Crystal  Space group  System  Functional  Remark  Result
reaction Cu(iPr-amd)* → Cu(CH3CH(CH3)NC(CH3)NC(CH3)CH3)* + H* on Al/Cu-terminated θ-CuAl2(101)  -  iPr-amd: N,N'-diisopropylacetamidinate  harmonic transition-state theory on RPBE//rev-vdW-DF2  -  log10 of the rate constant of the forward reaction in s⁻¹ at 200 °C 0.6; log10 of the rate constant of the forward reaction in s⁻¹ at 300 °C 3.0; log10 of the rate constant of the forward reaction in s⁻¹ at 400 °C 4.7; log10 kb (s⁻¹ per site, unit coverages) at 300 °C 6.1; log10 γ at 300 °C, γ = reaction probability per gas-surface collision 0.0
thermal ALD of CuAl on Al/Cu-terminated η2-CuAl(001) (axes b < c < a) from Cu(P(CH3)3)(acac), then AlH3(N(CH3)3)  -  doses: 10 Pa for 2 s then 100 Pa for 10 s, with 5 s purges, acac: acetylacetonate  a mean-field microkinetic model on optB88-vdW//rev-vdW-DF2 (worse than guessing on published processes)  this model missed its lab check; growth from the precursor alone may be false; the model has no sink for the precursor's carbon, so any that stays limits growth; saturation is unsure, as dense layers rebuild the surface; the cycles deposit an excess of the co-reactant's metal, off the film's composition, with solid Al2O3 favoured; the co-reactant alone keeps depositing its own metal; not yet steady  net areal density of Al atoms added per cycle at 100 °C 200 atoms/nm²; net areal density of Cu atoms added per cycle at 100 °C 1.7 atoms/nm²; net areal density of Al atoms added per cycle at 200 °C 42000 atoms/nm²; net areal density of Cu atoms added per cycle at 200 °C 2.3 atoms/nm²; net areal density of Al atoms added per cycle at 400 °C 8.5e+06 atoms/nm²; net areal density of Cu atoms added per cycle at 400 °C 3.9 atoms/nm²
the reaction Rh(cod)(Cp)* + O* → Rh(cyclo[CCH2CH2CHCHCH2CH2CH])(Cp)* + OH* on Rh(211) precovered with 7.9 O per nm²  -  1.78 nm² cell, cod: 1,5-cyclooctadiene  rev-vdW-DF2  the barrier may be too high, as the path starts above the reactants' lowest state; the surface itself rearranges; the layer rearranges into a higher form than its reference, and a lower one may exist  length of the breaking C-H bond in the transition state 1.39 Å; H-O bond length in the transition state (forming bond) 1.39 Å; TS imaginary mode frequency with a frozen slab (absolute value) 1481 cm-1; net atomic Bader charges summed over the adsorbate in the transition state 0.00 e; zero-point energy correction to the forward activation energy -0.12 eV
amorphous In-Ga-Zn oxide (In:Ga:Zn = 10:1:1)  -  O atom (bonded to 3 In and 1 Zn at 2.02 to 2.25 Å), defect-free, quenched sample 5  LAK on r2SCAN geometries  such values missed their lab check; a learned potential made the glass; the sign means little, as η is near 1  ¹⁷O NMR quadrupolar coupling parameter C_Q 1.93 MHz
Zn4SeS3  P-43m, #215  Pb atom occupying a Zn lattice site (Pb_Zn), ordered alloy  DD-RSH-CAM  -  spectral width of the emission at room temperature (e⁻ capture, initial q = +1) 0.41 eV
β-Si3N4(0001) with 6.0 OH and 6.0 NH per nm²  -  C atom (in C12H33HfN4; bonded to 3 H and N; C-N 1.45 Å; one of 3 alike) of reacted Hf(NEtMe)4 (turned into C12H33HfN4 (with H from the slab, on O)), coverage 0.67 per nm²  r2SCAN ΔSCF on r2SCAN+rVV10 geometries  its lab check passed, but had no case like this; the surface is metastable, as it has a lower form; other products may be lower  C 1s BE (vs. E_vac of the adsorbate-free surface, one-point calibration to experiment) 290.90 eV
Σ3 (111)[1-10] symmetric tilt grain boundary in L12 Al3Sc  -  tensile test normal to the boundary, 0 K, zero in-plane strain, 40-site bicrystal, min. width 5.8 Å, GB separation 12 Å, 450 eV cutoff, strain defined on the clean bicrystal length  r2SCAN  -  distance between the Al–Al neighbours stretched most by the load at 0% strain 2.85 Å; radius of the largest cavity at a strain of 0%, from its centre to the nearest nucleus 2.0 Å; radius of the largest cavity at a strain of 24%, from its centre to the nearest nucleus 2.6 Å; greatest lateral slip between neighboring atoms at 24% applied strain 0.2 Å
a-SiO2-coated a-InGaZnO4 (model structure 2)  -  O vacancy with added F (charge +1; 1.9 Å into the amorphous InGaZnO4 from the interface; nearest its centre are F at 0.0 Å, Zn at 2.2 Å and In at 2.3 Å) in a stack  PBEsol on HSE06 geometries  atoms' shifts narrowly missed their lab check; one small model of the interface  defect-induced Zn 2p core-level binding-energy shift without final-state effects, for an individual atom 2.2 Å from the defect centre 0.21 eV; defect-induced In 3d core-level binding-energy shift without final-state effects, for an individual atom 2.3 Å from the defect centre 0.39 eV; defect-induced In 3d core-level binding-energy shift without final-state effects, for an individual atom 2.4 Å from the defect centre 0.24 eV; defect-induced Ga 2p core-level binding-energy shift without final-state effects, for an individual atom 2.7 Å from the defect centre 0.34 eV; defect-induced Zn 2p core-level binding-energy shift without final-state effects, for an individual atom 2.7 Å from the defect centre 0.16 eV; defect-induced initial-state O 1s binding-energy shift for one atom 2.7 Å from the defect center (lower-valued of 2 site types at that distance) 0.19 eV
H interstitial in an amorphous In-Si mixed oxide (In:Si = 14:1 by moles of metal)  -  model 6 (152 atoms/cell)  DD-PBE0  a learned potential made the glass; the activation energy is too high, to judge by measurements on In-Ga-Zn oxides  minimax barrier for long-range diffusion starting at the lowest-energy site, charge state +1 1.44 eV
MoP  P-6m2, #187  free-standing [0001] NW (diameter 1.18 nm), 24 atoms/cell, cell formula Mo12P12  PBEsol on rescaled r2SCAN geometries  functionals differ widely on its moments  g(EF), electronic density of states per atom at the Fermi level 0.784 states/(eV atom)
fluorinated C-type In2O3(111) with 3.4 bridging F per nm²  -  recoil ejection of InF from the surface, kick along the outward surface normal applied to InF as a unit, bridging ligands included, 3 In-O, 2 In-F and 2 F-In surface bonds, In 1.50 Å beneath the topmost atom, 1.78 nm² supercell, T = 0 K  r2SCAN  not checked against measurements  single-point removal energy of neutral InF with no geometry optimization 9.99 eV
amorphous In-Ga-Zn oxide (In:Ga:Zn = 1:4:1)  -  O atom (neighbours Ga at 1.84 Å (which has 4 O), Zn at 1.98 Å (4 O), Zn at 2.09 Å (4 O), Zn at 2.16 Å (4 O)), defect-free, quenched sample 8  r2SCAN  not checked against measurements; a learned potential made the glass  initial-state oxygen 1s core-electron binding energy minus its mean value in the film without defects 0.14 eV
low quartz (SiO2)  -  Ga–Ge defect pair (Ga_Si–Ge_Si), charge +1, spin 1, about C1 symmetry, nucleus: O with 1 Si at 1.61 Å and 1 Ga at 1.74 Å, 2.82 Å from the atom with the most spin  HSE06  -  principal component of A(¹⁷O) with the smallest absolute value 3.62 MHz; intermediate-magnitude principal value of the ¹⁷O hyperfine tensor -3.65 MHz; oxygen-17 hyperfine interaction tensor eigenvalue farthest from zero -10.8 MHz; core spin-polarisation contribution to A_iso(¹⁷O) 5.75 MHz
C  Fd-3m, #227  Al–S defect pair (Al_C–S_C), charge 0, spin 1/2, about Cs symmetry, nucleus: S with 3 C at 1.71 to 1.72 Å and 1 Al at 2.01 Å, part of the defect and with the most spin  r2SCAN on HSE06 geometries  -  e²Qq/h of ³³S 33.4 MHz; Voronoi atomic spin population ρ 0.312 electrons
interstitial copper near the Si(001)/SiO2 interface (model 2)  -  2.7 Å into the Si from interface 1, bonded to 1 O + 6 Si at charge +1, bonded to 1 O + 1 Si at charge -1  HSE06  one site in one model; includes a wider rearrangement of the stack; its depth differs with its charge; includes rebonding  ΔQ = (Σ mi ΔR_i²)^½ between charge states +1 and -1 23.0 amu^½ Å
HfF4 surface with (-111) orientation  -  reaction Hf* + 4 F* + 3 SiCl4(g) → Hf vacancy + HfFCl3(g) + 3 SiFCl3(g) at a top Hf atom (originally bonded to 6 F), 1.78 nm^2 surface supercell  RPBE//r2SCAN+rVV10  r2SCAN+rVV10 missed its lab check on which materials etch  overall reaction energy per atom removed 0.44 eV